Computed values

## second saddle point on the path by which F⁻ cleaves the Si–N bond of the SiCN model compound SiF3-NHSi(CH3)3 in water, 3 further explicit waters, etchant at 1 mol/L, associative path; at this point: Si-O forms
ωB97M-V/SMD//B3LYP-D4 results
Wiberg bond index (WBI) for the Si-N bond to the departing group: 0.70
net atomic charge of the silicon centre from intrinsic atomic orbitals: 1.97 e
partial charge on the leaving nitrogen from intrinsic atomic orbital analysis: -1.15 e
WBI of the forming Si–O bond: 0.12

## TS3, acid (H3O⁺) hydrolysis of the Si-N bond of Si(NH2)2(OH)-NHSiH3 (SiN_x cluster), aq., 2 further explicit waters, etchant at 1 mol/L, associative path; at this point: Si-O forms
ωB97M-V/SMD//B3LYP-D4 results
Wiberg bond index (WBI) for the Si-N bond to the departing group: 0.70
net atomic charge of the silicon centre from intrinsic atomic orbitals: 1.78 e
partial charge on the leaving nitrogen from intrinsic atomic orbital analysis: -1.20 e
WBI of the forming Si–O bond: 0.21

## TS2 for Si–N bond cleavage in Si(NH2)2(OH)–NH2 (silicon nitride cluster model) by H2PO4⁻ in water, 3 further explicit waters, etchant at 1 mol/L, associative path; at this point: Si-N breaks
ωB97M-V/SMD//B3LYP-D4 results
Wiberg bond index (WBI) for the Si-N bond to the departing group: 0.12
net atomic charge of the silicon centre from intrinsic atomic orbitals: 1.83 e
partial charge on the leaving nitrogen from intrinsic atomic orbital analysis: -0.84 e

## second intermediate for Si-N bond breaking in wet etching of silicon nitride by aqueous HF2⁻ (cluster model SiF3-NHSiH3), 4 further explicit waters, etchant at 1 mol/L, associative path; at this point: adduct
ωB97M-V/SMD//B3LYP-D4 results
Wiberg bond index (WBI) for the Si-N bond to the departing group: 0.58
net atomic charge of the silicon centre from intrinsic atomic orbitals: 2.04 e
partial charge on the leaving nitrogen from intrinsic atomic orbital analysis: -1.01 e

## fourth transition state in the aqueous cleavage of the Si-N bond of SiCl(OH)2-NHSiH3 (a cluster model of nitride with leftover Cl) by HO2⁻ (keeping its O-O bond), 3 further explicit waters, etchant at 1 mol/L, associative path; at this point: Si-N breaks
ωB97M-V/SMD//B3LYP-D4 results
Wiberg bond index (WBI) for the Si-N bond to the departing group: 0.20
net atomic charge of the silicon centre from intrinsic atomic orbitals: 1.68 e
partial charge on the leaving nitrogen from intrinsic atomic orbital analysis: -0.97 e

## the first transition state in the aqueous cleavage of the Si-N bond of Si(OPO(OH)2)(OH)2-NHSiH3 (a cluster model of nitride in phosphoric acid) by OH⁻ with N(CH3)4⁺, 3 further explicit waters, etchant at 1 mol/L, its parts already together, associative path; at this point: Si-O forms and H transfer
ωB97M-V/SMD//B3LYP-D4 results
Wiberg bond index (WBI) for the Si-N bond to the departing group: 0.53
net atomic charge of the silicon centre from intrinsic atomic orbitals: 1.87 e
partial charge on the leaving nitrogen from intrinsic atomic orbital analysis: -0.95 e
WBI of the forming Si–O bond: 0.17

## the sixth transition state in the aqueous cleavage of the Si-N bond of Si(OSiH3)(NH2)2-NHSiH3 (a cluster model of silicon oxynitride) by water (helped by NH3), 3 further explicit waters, etchant at 1 mol/L, associative path; at this point: Si-N breaks
ωB97M-V/SMD//B3LYP-D4 results
Wiberg bond index (WBI) for the Si-N bond to the departing group: 0.20
net atomic charge of the silicon centre from intrinsic atomic orbitals: 1.77 e
partial charge on the leaving nitrogen from intrinsic atomic orbital analysis: -0.97 e

## TS2 for F⁻-mediated Si–N bond cleavage of SiF3–NHSiH3 in water, a cluster model of Si₃N₄, 4 further explicit waters, etchant at 1 mol/L, associative path; at this point: Si-O forms
ωB97M-V/SMD//B3LYP-D4 results
Wiberg bond index (WBI) for the Si-N bond to the departing group: 0.72
net atomic charge of the silicon centre from intrinsic atomic orbitals: 1.97 e
partial charge on the leaving nitrogen from intrinsic atomic orbital analysis: -1.20 e
WBI of the forming Si–O bond: 0.14

## transition state 3 for aqueous-phase rupture of the Si–N bond by H2PO4⁻ in a Si(NH2)2(OH)-N(SiH3)2 cluster representing silicon nitride, 3 further explicit waters, etchant at 1 mol/L, associative path; at this point: H transfer
ωB97M-V/SMD//B3LYP-D4 results
Wiberg bond index (WBI) for the Si-N bond to the departing group: 0.47
net atomic charge of the silicon centre from intrinsic atomic orbitals: 1.76 e
partial charge on the leaving nitrogen from intrinsic atomic orbital analysis: -1.22 e

## second intermediate in the aqueous cleavage of the Si-N bond of Si(OH)F2-NHSiH3 (a cluster model of silicon nitride) by HO2⁻ (keeping its O-O bond), 3 further explicit waters, etchant at 1 mol/L, associative path; at this point: adduct
ωB97M-V/SMD//B3LYP-D4 results
Wiberg bond index (WBI) for the Si-N bond to the departing group: 0.45
net atomic charge of the silicon centre from intrinsic atomic orbitals: 1.93 e
partial charge on the leaving nitrogen from intrinsic atomic orbital analysis: -0.98 e

## second intermediate in the aqueous cleavage of the Si-N bond of SiCl(OH)2-NHSiH3 (a cluster model of nitride with leftover Cl) by two HF, 3 further explicit waters, etchant at 1 mol/L, its parts already together, associative path; at this point: adduct
ωB97M-V/SMD//B3LYP-D4 results
Wiberg bond index (WBI) for the Si-N bond to the departing group: 0.48
net atomic charge of the silicon centre from intrinsic atomic orbitals: 1.80 e
partial charge on the leaving nitrogen from intrinsic atomic orbital analysis: -0.96 e
Si-F WBO (newly formed bond): 0.59

## the first intermediate in the aqueous cleavage of the Si-N bond of SiF3-NHSi(NH2)3 (a cluster model of silicon nitride) by water (helped by H3PO4), 3 further explicit waters, etchant at 1 mol/L, associative path; at this point: adduct
ωB97M-V/SMD//B3LYP-D4 results
Wiberg bond index (WBI) for the Si-N bond to the departing group: 0.76
net atomic charge of the silicon centre from intrinsic atomic orbitals: 1.99 e
partial charge on the leaving nitrogen from intrinsic atomic orbital analysis: -1.20 e
Si-O WBO (newly formed bond): 0.44

## fifth transition state in the aqueous cleavage of the Si-N bond of Si(CH3)(NH2)2-NHSiH3 (a cluster model of SiCN) by water (helped by NH3), 3 further explicit waters, etchant at 1 mol/L, associative path; at this point: Si-N breaks
ωB97M-V/SMD//B3LYP-D4 results
Wiberg bond index (WBI) for the Si-N bond to the departing group: 0.21
net atomic charge of the silicon centre from intrinsic atomic orbitals: 1.66 e
partial charge on the leaving nitrogen from intrinsic atomic orbital analysis: -0.96 e